vdW-DF-cx run on CdAlSiN3 (P2_1) finished: direction-averaged hole mass mh (harmonic mean) = 1.367 m₀
PBEsol run on BaTa2O6 (Pbam) (remark: doubtful) finished: direction-averaged hole mass mh (harmonic mean) = 1.795 m₀
r2SCAN run on Ca2Si3GeO10 (P-1) (remark: doubtful) finished: direction-averaged hole mass mh (harmonic mean) = 2.678 m₀
PBEsol run on YHfNO2 (I2_12_12_1) finished: direction-averaged hole mass mh (harmonic mean) = 0.993 m₀, Voigt–Reuss–Hill shear modulus = 62.51 GPa, isotropic Young's modulus in the Voigt–Reuss–Hill (VRH) scheme = 169.4 GPa, νH = 0.355, vL (polycrystal) = 5.850 km s⁻¹
LDA run on Li2ZnGeS2Se2 (C2) (remark: doubtful) finished: direction-averaged hole mass mh (harmonic mean) = 0.548 m₀
r2SCAN+D3(BJ) run on GaVO4 (I4_1/a) (remark: doubtful: it relaxed to a cell whose proportions differ from the given one's by over 8%) finished: direction-averaged hole mass mh (harmonic mean) = 2.177 m₀
rVV10 run on TlVF6 (R-3m) finished: direction-averaged hole mass mh (harmonic mean) = 1.027 m₀, Voigt–Reuss–Hill shear modulus = 9.36 GPa, isotropic Young's modulus in the Voigt–Reuss–Hill (VRH) scheme = 25.02 GPa, stiffness matrix element C11 = 50.35 GPa, stiffness matrix element C12 = 21.69 GPa
AK13 run on Ag2SiTe3 (C2/c) (remark: doubtful) finished: direction-averaged hole mass mh (harmonic mean) = 0.660 m₀
r2SCAN run on CsRbPb2F6 (Pm) (remark: doubtful) finished: direction-averaged hole mass mh (harmonic mean) = 3.207 m₀
HSEsol+SOC run on YNbO4 (P2/c) finished: direction-averaged hole mass mh (harmonic mean) = 1.624 m₀, Voigt–Reuss–Hill shear modulus = 77.83 GPa, isotropic Young's modulus in the Voigt–Reuss–Hill (VRH) scheme = 202.8 GPa, highest zone-center phonon frequency of the computed cell = 834.2 1/cm, νH = 0.303, vL (polycrystal) = 6.922 km s⁻¹
N12 run on Al4Te2SeS (R3m) finished: direction-averaged hole mass mh (harmonic mean) = 0.572 m₀
LMBJ run on Li3AgCl4 (I-42m) (remark: doubtful) finished: direction-averaged hole mass mh (harmonic mean) = 5.186 m₀
PBEsol run on ScAgS2 (P3m1) finished: direction-averaged hole mass mh (harmonic mean) = 0.436 m₀, Voigt–Reuss–Hill shear modulus = 21.65 GPa, isotropic Young's modulus in the Voigt–Reuss–Hill (VRH) scheme = 59.57 GPa, stiffness matrix element C11 = 114.9 GPa, stiffness matrix element C12 = 53.74 GPa
BLYP run on NaO (Immm) finished: direction-averaged hole mass mh (harmonic mean) = 3.106 m₀
r2SCAN run on MgAs3P (Pc) finished: direction-averaged hole mass mh (harmonic mean) = 0.313 m₀, highest zone-center phonon frequency of the computed cell = 381.4 1/cm, enthalpy of mixing ΔH_mix from the P21/c end members MgP4 and MgAs4 = 20.13 meV atom⁻¹
mBJ run on Al5AsSb4 (Imm2) finished: direction-averaged hole mass mh (harmonic mean) = 0.359 m₀
PBEsol run on Cs2MgZnAg2Se4 (C222) finished: direction-averaged hole mass mh (harmonic mean) = 0.666 m₀, Voigt–Reuss–Hill shear modulus = 9.54 GPa, isotropic Young's modulus in the Voigt–Reuss–Hill (VRH) scheme = 24.85 GPa, highest zone-center phonon frequency of the computed cell = 300.6 1/cm, enthalpy of mixing ΔH_mix from the Cmme end members CsMgAgSe2 and CsZnAgSe2 = -1.886 meV atom⁻¹, νH = 0.302
r2SCAN run on Pb4CdHgS4Se2 (P1) (remark: doubtful) finished: direction-averaged hole mass mh (harmonic mean) = 0.436 m₀
LDA run on InAl3P2Sb2 (Cmm2) finished: direction-averaged hole mass mh (harmonic mean) = 0.321 m₀
PBEsol run on GaSbO4 (F-43m) (remark: doubtful) finished: direction-averaged hole mass mh (harmonic mean) = 2.535 m₀
r2SCAN run on SrCu2Te2 (I4/mmm) finished: direction-averaged hole mass mh (harmonic mean) = 0.515 m₀
BEEF-vdW run on BaCaSbF (P4/nmm) (remark: doubtful) finished: direction-averaged hole mass mh (harmonic mean) = 1.033 m₀
r2SCAN+D3(BJ) run on VCdBr4 (C2/m) finished: direction-averaged hole mass mh (harmonic mean) = 2.426 m₀, largest on-site spin moment = 2.696 μB
PBEsol run on Co2SbAsSe2 (P2_1) (remark: doubtful) finished: direction-averaged hole mass mh (harmonic mean) = 0.451 m₀